Calculated properties

Q: What does r2SCAN with a full core hole give for the O atom (of those within 4 Å) whose 1s level changes most at an O vacancy (charge 0) in amorphous In-Ga-Zn-O (In:Ga:Zn = 1:1:4) (remark: such values missed their lab check; a learned potential made the glass; some sites may ionize in a larger cell; some sites include a lasting rearrangement of the glass)?
A: The average defect-induced shift in the spectral centroid of the O K edge, same atom with and without the defect, for the 3 absorbing sites bonded to 1 In, 1 Ga and 2 Zn is -0.11 eV and the per-atom defect-induced shift of the O K-edge centroid, averaged over the 5 O sites coordinated by 4 Zn is -0.16 eV.